Calculated properties

Within GGA-PBEsol, a single Si atom adsorbed on the (103) surface (Mo/Si termination) of C11b-structured MoSi2 (ideal cut) (remark: the same calculation in r2SCAN missed its lab check on pure metals' adatoms; this ideal face wouldn't be stable in equilibrium) is found to have a migration barrier (along [010]) of 0.56 eV, a migration barrier counted from the lowest metastable state on its path (along [010]) of 0.33 eV and a migration barrier (across [010]) of 0.97 eV.

thermal Ti(CH3CH(CH3)O)4–SiH3CH3 ALD of Ti5Si3 onto a Ti5Si3(0001) slab terminated by both Si and Ti (doses: 10 Pa for 2 s then 100 Pa for 10 s, with 5 s purges) was studied in a mean-field microkinetic model on r2SCAN+rVV10//rev-vdW-DF2 (worse than guessing on published processes) (remark: this model missed its lab check; the model has no sink for the precursor's carbon, so any that stays limits growth; saturation is unsure, as dense layers rebuild the surface; no growth of Ti5Si3, with solid Ti2O3 favoured; that may be false, as this functional puts deposition too far uphill), where its net Si growth per cycle (100 °C) equals 0.00 atoms/nm² and its net Ti growth per cycle (100 °C) equals 0.00 atoms/nm².

the Rh(111)/double-layer graphene coincidence interface containing Al (substituting on the most compressed Rh site, one solute atom per 0.81 nm², matched at 13:16 surface cells, rotated by 13.9°, graphene strained by -1.6% and -1.6%) was studied in r2SCAN+rVV10 (remark: not checked against measurements; an idealized interface, with no sites tried inside the graphene), where its segregation energy from a substitutional site in bulk Rh (negative if bound) equals -0.32 eV.

the aqueous reaction Si(OH)3-OH + H2PO4⁻ (Si–O bond scission) (3 further explicit waters, etchant at 1 mol/L, associative path) was studied in PBE0-D3(BJ)/SMD//B3LYP-D4 (remark: this method missed its lab check), where its Gibbs energy of the first transition state relative to the separated reactants (Si-O forms, 25 °C) equals 38.6 kJ/mol, its Gibbs energy of the first intermediate relative to the separated reactants (adduct, 25 °C) equals 37.6 kJ/mol, its Gibbs energy of the second transition state relative to the separated reactants (2 H transfers, 25 °C) equals 54.2 kJ/mol, its Gibbs energy of the second intermediate relative to the separated reactants (adduct, 25 °C) equals 48.0 kJ/mol and its Gibbs energy of the third intermediate relative to the separated reactants (adduct, 25 °C) equals 45.8 kJ/mol.

Al on Hf's site next to W on Hf's site in HfZrO4 (Pc) (polar orthorhombic phase, Hf and Zr in alternate (001) planes, charge -1, spin 1, about C1 symmetry, nucleus: Zr with 7 O at 2.09 to 2.29 Å, 3.38 Å from the atom with the most spin) was studied in PBEsol on HSE06 geometries (remark: not checked against measurements), where its quadrupole coupling eQVzz/h of ⁹¹Zr equals 30.0 MHz.

diffusion of the pair of substitutional As and a vacancy on Si sites along the (101) twin boundary in MnP-type NiSi was studied in RPBE (remark: not checked against measurements), where its migration barrier (along [010]) equals 1.10 eV, its migration barrier (along [-101]) equals 1.30 eV, its migration barrier in the easiest direction minus the bulk's equals -0.28 eV and its migration barrier in the easiest direction minus the bulk's, plus the segregation energy equals -0.30 eV.

Within HSE06 ΔSCF on r2SCAN geometries, an In atom (neighbours O at 2.07, 2.11, 2.17 and 2.22 Å; H at 1.88 Å; nearest metal Zn at 3.01 Å; 1.88 Å from the defect) at interstitial H (charge -1; as H on metal; nearest metals In at 1.9 Å, Zn at 2.0 Å, In at 2.2 Å, In at 3.0 Å and In at 3.4 Å) in amorphous ternary oxide containing indium and zinc in a mole ratio of 1 to 1 (remark: not checked against measurements; a learned potential made the glass; usually not the lowest form at this charge; includes a lasting rearrangement of the glass; without the cell's charged background, about 0.2 eV higher per unit of positive charge) is found to have a core-level In 3d binding-energy shift (relative to its element's mean in the defect-free film) of 0.00 eV.

the reaction H2O* + I* → HI* + OH* on Al-terminated NiAl(100) was studied in harmonic transition-state theory on rev-vdW-DF2 (remark: this method missed its lab check on barriers; a lower minimum lies just before the saddle; no saddle was found on the path), where its log10 of the forward rate constant in s⁻¹ (200 °C, per site at unit coverages) equals 5.0, its log10 of the forward rate constant in s⁻¹ (300 °C, per site at unit coverages) equals 6.5 and its log10 of the forward rate constant in s⁻¹ (400 °C, per site at unit coverages) equals 7.6.

An O atom (neighbours Zn at 1.96 Å (which has 4 O), Zn at 1.97 Å (4 O), In at 2.18 Å (6 O), In at 2.23 Å (5 O)) in amorphous InGaZnO_x (In/Ga/Zn molar ratio 2/2/1) (defect-free, quenched sample 5, 1 eV broadening, energy scale calibrated to ZnO's measured peak) was studied in r2SCAN with half a core hole (remark: such values missed their lab check; a learned potential made the glass), where its onset of the O K-edge absorption (where the cross-section reaches 0.25 Mb) equals 531.91 eV, its centroid of the O K-edge absorption (over 528 to 548 eV) equals 538.56 eV, its peak energy of the O K-edge absorption (1st of 2 peaks) equals 533.9 eV and its peak energy of the O K-edge absorption (2nd of 2 peaks) equals 536.5 eV.

interstitially dissolved F in the subsurface region of CoSi2(110) terminated by Co and Si (the most weakly bound atom of an adsorbed layer of 9.9 F atoms/nm² (8 per cell), with the others left on the surface, most stable site up to 2.15 Å deep) was studied in rev-vdW-DF2 (remark: this method missed its lab check on pure metals; the layer reconstructs the surface, and other reconstructions may be lower; reference state: metastable, as a structure with a displaced host atom lies lower), where its energy relative to F on the surface equals 3.04 eV.

Within ωB97M-V//ωB97X-D3(BJ), the gas-phase dissociation GaMe2(PH3)⁻ (in loosely held pieces) → GaMe2⁻ + PH3 (remark: not checked against measurements) is found to have a dissociation energy at 0 K of 0.13 eV.

An In atom (bonded to 5 O; 2.89 Å from the defect) at an O vacancy holding one H (charge -1; as H on metal; the missing O was bonded to 1 In and 2 Ga; nearest metals Ga at 1.7 Å, Ga at 1.9 Å, In at 2.2 Å, In at 3.2 Å and Ga at 3.5 Å) in amorphous ternary oxide containing indium and gallium in a mole ratio of 1 to 2 was studied in r²SCAN (remark: not checked against measurements; a learned potential made the glass; the structure isn't a minimum in HSE06; metals trap two of the electrons, and in HSE06 such forms are almost never as stable as charge +1; without the cell's charged background, about 0.2 eV higher per unit of positive charge; with the core hole its sign may differ), where its initial-state In 1s binding-energy shift (relative to its element's mean in the defect-free film) equals 0.27 eV and its initial-state In 1s binding-energy shift (relative to the same atom without the defect) equals -0.01 eV.